## Fe2Co3Ni4 in C2/m, (001) surface, 10.5 Å film
HISS results
remark: doubtful: it includes the strain energy of another functional's geometry
surface energy: 1.39 J/m²

## (100) orthorhombic Zr2Al3 surface in Fdd2, thickness t = 11.9 Å
EAM (force field) results
surface energy: 1.05 J/m²

## (101) tetragonal TaNb4Ga3 surface in I4/mcm, thickness t = 6.8 Å
PET-OMAD-S (machine-learned potential) results
surface energy: 2.21 J/m²

## (110) monoclinic CsBeCl3 surface in C2/m, thickness t = 14.0 Å
HSE12 results
remark: doubtful: it includes the strain energy of another functional's geometry
surface energy: 0.10 J/m²

## (10-10) rhombohedral CaIr2RhAl4 surface in R-3m, thickness t = 4.9 Å
hybrid DFT (HSE06) results
remark: doubtful: it includes the strain energy of another functional's geometry
surface energy: 1.73 J/m²

## In2GaAlSe6 in C2/c, (110) surface, 8.7 Å film
SevenNet-0+D3(BJ) (machine-learned potential) results
surface energy: 0.59 J/m²

## (010) monoclinic tungsten diarsenide surface in C2/m, thickness t = 9.9 Å
hybrid DFT (HSE06) results
remark: doubtful: it includes the strain energy of another functional's geometry
surface energy: 1.49 J/m²

## (001) orthorhombic Au5Ag6Zn surface in Immm, thickness t = 18.1 Å
BEEF-vdW results
remark: doubtful: it includes the strain energy of another functional's geometry
surface energy: 0.79 J/m²